| Compound | Symmetry | System | Method | Result |
|---|---|---|---|---|
| ordered Zr₀.₅Ti₀.₅Te₂ | P2/m | -3% strain along the [001] axis, no transverse cell relaxation | HSE06+D3(BJ) | lowest optical phonon at the zone centre (negative if imaginary) 76.07 cm⁻¹ |
| Ga₃Co₂Nb₃ | P6̄2m | - | r²SCAN | lowest optical phonon at the zone centre (negative if imaginary) 125.7 cm⁻¹ |
| 4H-Ge | P6₃/mmc | uniaxially strained by -0.8% along [112̄0] | LDA | lowest optical phonon at the zone centre (negative if imaginary) 46.89 cm⁻¹ |
| FeSi-type CoSi | - | uniaxially strained by +3% along [111] | GFN1-xTB (tight binding) | lowest optical phonon at the zone centre (negative if imaginary) 157.9 cm⁻¹ |
| PdPtFe₂ | P4/mmm | +2.4% biaxial strain parallel to (001), zero out-of-plane strain | r²SCAN | lowest optical phonon at the zone centre (negative if imaginary) 96.96 cm⁻¹ |
| ordered Ba₀.₅Ca₀.₅Se | P6₃/mmc | - | MACE-MPA-0+D3(BJ) (machine-learned potential) | lowest optical phonon at the zone centre (negative if imaginary) 51.95 cm⁻¹ |
| Cu₂Te₂S | C2/m | biaxial ε_∥ = +3%, (001) plane | PBEsol | lowest optical phonon at the zone centre (negative if imaginary) 35.73 cm⁻¹ |
| ZnPd₆Hf | P4/mmm | +1.5% biaxial strain parallel to (001), zero out-of-plane strain | SevenNet-0 (machine-learned potential) | lowest optical phonon at the zone centre (negative if imaginary) 72.48 cm⁻¹ |
| SnCsI₃ | I4/mcm | - | MACE-MPA-0 (machine-learned potential) | lowest optical phonon at the zone centre (negative if imaginary) -36.64 cm⁻¹ |
| TlRbGeCl₅Br | Imm2 | - | r²SCAN | lowest optical phonon at the zone centre (negative if imaginary) 25.10 cm⁻¹; mean electronic relative permittivity 3.357; long-wavelength refractive index (mean over directions) 1.832 |
| SnZnAgSc | Pmmm | - | r²SCAN | lowest optical phonon at the zone centre (negative if imaginary) 74.15 cm⁻¹ |
| InGaSTe | Pm | +2% biaxial strain in the (001) plane, other dimensions held | PBEsol | lowest optical phonon at the zone centre (negative if imaginary) 40.41 cm⁻¹ |